First-principles data

Task: estimate the r²SCAN result for O8 Pb1 Sn3 (No. 6).
Answer: average distance from Pb to its 7 nearest neighbors 2.227 angstrom and average distance from Sn to its 7 nearest neighbors 2.156 angstrom